| formula | symmetry | case | method | result |
|---|---|---|---|---|
| Cs3AuGe4 | Pmmn | (100) surface, 14.2 Å film | hybrid DFT (HSE06) | calculated E_g (direct) 0.927 eV |
| RbLiCrO4 | P63, no. 173 | lithium-site platinum, 1 in 6 | DFT (r2SCAN) | cell spin magnetic moment 1 μB; maximum spin magnetic moment on a single atom 0.815 μB |